DFT results

At the RPBE-D3(0) on r²SCAN+rVV10 geometries level, free-standing graphene with a single C vacancy (in a periodic sheet of 71 atoms) shows a total magnetic moment of 1.96 μ_B.
According to HSE06 hybrid DFT, an O vacancy near the interface of a HfO2 and SiO2 bilayer on Si(001), HfO2 outermost (0.2 Å into the Si from interface 4, the lower (001) face of Si against SiO2, at a site bonded to 2 Si) (remark: one site in one model) has a total spin magnetisation in charge state 0 of 0.00 μ_B and a closest Si–Si distance across the vacancy at charge 0 of 2.54 angstrom.
At the HSE06 hybrid DFT level, near-interfacial C-site Si in the SiO2/4H-SiC(11-20) system (4H-SiC region, 3.7 Å from interface no. 2, 4 Si in the site's first coordination shell) (remark: one site in one model) shows a total spin magnetisation in charge state +1 of 1 μ_B, a closest-neighbor bond length of the Si atom, to C, charge state +1 of 1.989 angstrom, an intrinsic atomic orbital (IAO) partial charge of Si in charge state +1 of 0.65 e and a maximum on-site spin moment from Hirshfeld partitioning, on Si, charge state +1 of 0.18 μ_B.
At the HSE06 hybrid DFT level, an O vacancy near the interface of monoclinic HfO2(001) on amorphous SiO2 (4.8 Å into the amorphous SiO2 from interface 1, at a site bonded to 2 Si) (remark: one site in one model) shows a total spin magnetisation in charge state 0 of 0.00 μ_B and a closest Si–Si distance across the vacancy at charge 0 of 2.47 angstrom.
According to HSE06 hybrid DFT, an N(Si)2 dangling-bond defect near the Si(001)/Si4O5N2 interface (3.7 angstroms inside the Si4O5N2 (amorphous) from interface 2) (remark: one site in one model) has a total spin magnetisation in charge state -1 of 0.00 μ_B, a closest-neighbor bond length of the N atom, to Si, charge state -1 of 1.63 angstrom and an intrinsic atomic orbital (IAO) partial charge of N in charge state -1 of -1.20 e.
At the HSE06 hybrid DFT level, O vacancy with added H near the amorphous HfO2/amorphous InGaZn4O7 interface (0.1 angstroms inside the InGaZn4O7 (amorphous) from interface 2) (remark: one site in one model; the passivant doesn't stay bonded at the defect; its depth differs with its charge) shows a total spin magnetisation in charge state +3 of 0.00 μ_B, a closest-neighbor bond length of the H atom, to O, charge state +3 of 0.961 angstrom and an intrinsic atomic orbital (IAO) partial charge of H in charge state +3 of 0.39 e.
According to HSE06 hybrid DFT, O interstitial near the amorphous SiO2/amorphous InGaZnO4 interface (interface 2, depth 3.0 Å into a-InGaZnO4, CN(In) = 1 and CN(O) = 1 for charge +1, CN(In) = 3 for charge -2) (remark: one site in one model; its depth differs with its charge) has a total spin magnetisation in charge state -2 of 0.00 μ_B, a closest-neighbor bond length of the O atom, to In, charge state -2 of 2.028 angstrom and an intrinsic atomic orbital (IAO) partial charge of O in charge state -2 of -0.84 e.
At the HSE06 hybrid DFT level, Bi_ad on free-standing ML 2H-WS2 (remark: such sites, shapes and spins missed their lab check) shows a μ_spin, net, at charge +1 of 2 μ_B, a d_NN(Bi–S), q = +1 of 2.60 angstrom, a Bi atom height h relative to the outer atomic plane of the sheet at charge +1 of 2.56 angstrom, a Bi Bader charge, charge state +1 of 0.67 e, a μ_spin, net, at charge 0 of 3 μ_B and a d_NN(Bi–S), q = 0 of 4.01 angstrom.